Simulation summary

With ωB97X-D3(BJ), we obtain for the transition state of the gas-phase protolysis SiH(CH3)3 + HBr → SiBr(CH3)3 + H2 (singlet path) a H–H bond-forming distance of 0.85 Å and a Mayer bond-order index for the developing H-H bond of 0.56.

Calculations on the gas-phase abstraction Rh(EtCp)(cod) + H → Rh(cyclo[CH2CH2CHCHCH2CHCHCH])(EtCp) + H2 (cod: 1,5-cyclooctadiene) with ωB97X-D3(BJ) yield a newly formed H–H bond length in the second product of 0.76 Å and a Mayer bond order (MBO) of the H–H bond formed in the second product of 1.00.